Computed values

DFT-r2SCAN gives NiBi2 on AlN(10-10) an interfacial energy σ of 2.20 J/m2. HSE06 with spin–orbit coupling gives AlP/GaP on AlP(001) a ΔEc (GaP relative to AlP) of 0.533 eV, a ΔEv (AlP relative to GaP) of -0.634 eV, a computed band gap of AlP of 2.250 eV and a computed band gap of GaP of 2.149 eV. In the lab, the interface of AlP with GaP (zincblende) shows a valence band offset of 0.55 eV (GaP's edge is the higher).